Calculated properties

When a Ge atom (bonded to 1 B at 2.07 Å, 2 Si at 2.43 to 2.44 Å and 1 Ge at 2.44 Å; bonded to the added B; 2.0 Å into the Si0.5Ge0.5 from the interface) at a Si dangling bond (backed by two Si and one Ge, a centre of the Pb family) with B in place of the Si (charge -1; spin moment 1 μB; 1.1 Å into the Si0.5Ge0.5 from the interface) in a stack of SiO2 on Si0.5Ge0.5(001) strained to Si is calculated with HSE06 ΔSCF (remark: atoms' shifts narrowly missed their lab check; one small model of the interface; the alloy is an ordered stand-in; the mean of any spin-split line), the defect-induced shift in the Ge 2p binding energy of the same atom is -0.56 eV. When one F atom replacing one O atom in amorphous Ga-Zn oxide (Ga:Zn atomic ratio 1:1) (on a host O site, original nearest neighbours Ga (1.83 Å), Ga (1.84 Å) and Zn (1.98 Å)) is calculated with DD-PBE0 (remark: a learned potential made the glass; not checked against measurements; one site in one model), the reaction energy for filling the oxygen vacancy with ½F2 (charge state 0 → +1, Fermi level at the CBM, negative if favorable) is -3.18 eV and the reaction energy for filling the oxygen vacancy with ½F2 (charge state +2 → +1, Fermi level at the CBM, negative if favorable) is -6.21 eV. We ran scalar-relativistic r²SCAN on the isolated neutral As–Cd diatomic system (lowest state identified, atoms colliding head-on, vs. initial relative kinetic energy) (remark: not checked against measurements) and found that its minimum internuclear distance at a collision energy of 1 eV is 2.093 Å, its minimum internuclear distance at a collision energy of 3 eV is 1.896 Å, its minimum internuclear distance at a collision energy of 10 eV is 1.646 Å, its minimum internuclear distance at a collision energy of 30 eV is 1.394 Å, its minimum internuclear distance at a collision energy of 100 eV is 1.124 Å and its minimum internuclear distance at a collision energy of 300 eV is 0.893 Å. When a C atom (bonded to H, 2 C and Ru; one of 9 alike) of intact adsorbed RuCp2 on Ir(111), with a quarter layer of O in fcc hollows (2×2) (coverage 0.98 per nm²) is calculated with r²SCAN ΔSCF on r²SCAN+rVV10 geometries (remark: not checked against measurements; partly dissociated, with a bond stretched by over 18%; the hole is probably overscreened in this small cell), the C 1s core-level shift relative to C bonded to H, 2 C and Ru in gas-phase RuCp2 (adsorbate-free surface's work function added) is 0.80 eV and the final-state (screening) part of the C 1s shift (relative to C bonded to H, 2 C and Ru in gaseous RuCp2, after adding the adsorbate-free surface's work function) is -1.45 eV.